Crystal; Symmetry; Functional; Computed energy band gap [eV]
ZnCdMg2Te4; Pmm2, orthorhombic; MN12-SX; 2.36